At the DFT (PBEsol) level, InAl<sub>7</sub>B<sub>2</sub>N<sub>4</sub>As<sub>6</sub> in Pm, no. 6 (remark: doubtful: the cell and its end members may not have kept one structure) shows a mixing energy relative to In<sub>4</sub>BN<sub>2</sub>As<sub>3</sub> and Al<sub>4</sub>BN<sub>2</sub>As<sub>3</sub> in the R3m structure of -24.55 meV per atom.